Computed values

GaF<sub>3</sub>(01-12) with a single GaF<sub>3</sub> unit added, ligand transfer F* + Hacac → acac* + HF, which hands acac to the added Ga atom (originally bonded to 6 F), lateral cell area of 2.01 nm²
functional: transition-state theory on rev-vdW-DF2//r2SCAN+rVV10
remark: r2SCAN+rVV10 missed its lab check on barriers; a bond has opened before the start, over an unknown barrier; a higher saddle may lie on the way; the barrier may be largely the molecule's release from another site; the products lie above the transition state
log10 of the rate constant (s⁻¹) from the adsorbed state at 150 °C: -1.4
log10 of the rate constant (s⁻¹) from the adsorbed state at 250 °C: 1.3
log10 of the rate constant (s⁻¹) from the adsorbed state at 350 °C: 3.1

unpassivated Ge(100) p(2×2) surface with buckled dimers, reaction AlMe2* → AlMe* + Me* (further dissociation; following AlMe3 → AlMe2* + Me*; the grafted Al is bonded to two Ge of the surface), 1.28 nm² slab cell
functional: transition-state theory on rev-vdW-DF2//r2SCAN+rVV10
remark: not checked against measurements
log10 k (k in s⁻¹) at 100 °C: 2.5
log10 k (k in s⁻¹) at 200 °C: 4.5
log10 k (k in s⁻¹) at 300 °C: 5.9
log10 k (k in s⁻¹) at 400 °C: 6.8